Simulation summary

HfSi2/AlGaAs2(110) stack / DFT (r2SCAN) / interface energy 0.92 J/m²
LaOs2/CdTe(001) stack / r2SCAN with HSE06 band edges (remark: this method failed its lab check) / electron barrier -0.17 eV / hole barrier 1.41 eV
film of NdMg2(100) [Fd-3m] on TiAlN2(001) [P4/mmm] [rock salt (100)] / r2SCAN+rVV10 / work of separation 1.50 J/m² / shortest distance across 2.56 Å / contact potential 1.47 eV
film of PdF4(110) [Fdd2] on V2O5(001) [P2_1/m] / r2SCAN+rVV10 / work of separation 0.14 J/m² / shortest distance across 2.38 Å / interface dipole 0.27 eV